Calculations on I_Se defect in a free-standing 2H-WSe2 monolayer with DFT-HSE06 yield a thermodynamically stable charge state with the Fermi level at mid-gap of 1 e, a largest stable q (signed) of 1 e and a q_min (stable charge states) of 0.00 e.
Calculations on Zr_Mo defect in a free-standing 2H-MoS2 monolayer with rev-vdW-DF2 yield a thermodynamically stable charge state with the Fermi level at mid-gap of -1 e.